Computed values

Q: What does GGA-PBEsol give for Na2CuBr4 (Cmmm) (remark: without LO-TO splitting)?
A: The highest optical phonon frequency at Γ is 204 cm^-1.

Q: What does r2SCAN+D3(BJ)-ATM give for C6Cl4BrNO (P21) (remark: without LO-TO splitting)?
A: The highest optical phonon frequency at Γ is 1584 cm^-1.

Task: estimate the PET-OMat-S (machine-learned potential) result for GdMnPb$_2$Ru (I-4m2, tetragonal) (remark: without LO-TO splitting).
Answer: highest optical phonon frequency at Γ 195 cm^-1

Task: estimate the MACE-MPA-0 (machine-learned potential) result for Ca$_3$MgO$_{16}$W$_4$ (C2, monoclinic) (remark: without LO-TO splitting).
Answer: highest optical phonon frequency at Γ 843 cm^-1